{"compound": "MgAl2Si10O24", "space_group": "P1", "method": "DFT (r2SCAN)", "K0 [GPa]": 48}
{"compound": "NaCu3Zn2Sn2Se8", "space_group": "P-4", "system": "(1 0 2) slab, against: TiO2", "method": "r²SCAN+rVV10", "remark": "from the mean of two faces 0.3 eV apart; a learned potential puts a cut that couldn't be used 0.07 J/m² lower", "ionisation potential from a semi-local functional [eV]": 5.14, "electron affinity χ from a semilocal functional [eV]": 4.80}
{"compound": "Ga2Ti2O7", "space_group": "P21/c", "method": "DFT (r2SCAN)", "heat of formation [eV per atom]": -2.7}
{"compound": "Sr3Al2O3(BO3)2", "space_group": "P-3m1", "method": "DFT (r2SCAN)", "heat of formation [eV per atom]": -3.0}
{"compound": "CsPb2Nb3O10", "space_group": "Pmc21", "method": "HSEsol", "calculated band gap [eV]": 2.7}
{"compound": "Cu2MgIn2S5", "space_group": "Cm", "method": "hybrid DFT (HSE06)", "heat of formation [eV per atom]": -0.8}
{"compound": "Ca2AuC8", "space_group": "C2/m", "method": "DFT (r2SCAN)", "net spin moment [Bohr magnetons per atom]": 0.0}
{"compound": "Ca2MoTeO8", "space_group": "P2", "method": "DD-RSH-CAM with spin-orbit coupling", "calculated bandgap difference (lowest direct − fundamental, DD-RSH-CAM) [eV]": 0.14}
{"compound": "Gd2BeO4", "space_group": "Pnma", "method": "hybrid DFT (HSE06)", "V/N [A^3/atom]": 14}
{"compound": "Ga2Zr7N7", "space_group": "P4/nmm", "method": "DFT (r2SCAN)", "V/N [A^3/atom]": 13}
{"compound": "MgCdZn2Se4", "space_group": "R3m", "method": "r²SCAN+rVV10", "V/N [A^3/atom]": 25}
{"compound": "YInSe2", "space_group": "R-3m", "method": "HSE06+D3", "calculated band gap [eV]": 1.0}
{"compound": "Cu16Ta3Nb12WO48", "space_group": "C2", "system": "(021) surface", "method": "DFT (r2SCAN)", "surface energy [J/m2]": 0.7}
{"compound": "Mg3IrO6", "space_group": "R-3", "method": "DFT (r2SCAN)", "density [g/cm^3]": 5.54, "E_compound − E_competing phases [meV atom⁻¹]": 27, "cohesive energy [eV per atom]": 5.00}
{"compound": "indium sulfide", "space_group": "Pbcn", "method": "a learned potential, on slabs that it relaxed and DFT didn't", "weighted surface energy ⟨γ⟩ from the Wulff construction (slabs optimised with an ML potential, not with DFT) [J/m2]": 0.60, "area fraction of the dominant facet family in the Wulff shape (MLIP-relaxed slabs, no DFT relaxation) [%]": 47, "equilibrium crystal shape (ECS) flatness (slabs relaxed by ML potential, not DFT)": 1.14, "equilibrium morphology elongation (slabs optimised with an ML potential, not with DFT)": 1.04, "sphericity of the equilibrium crystal shape from slabs relaxed with a machine-learning potential rather than DFT": 0.95}
{"compound": "La2(CN2)3", "space_group": "R-3c", "method": "DFT (r2SCAN)", "shear modulus [GPa]": 13, "tensile modulus [GPa]": 36.6}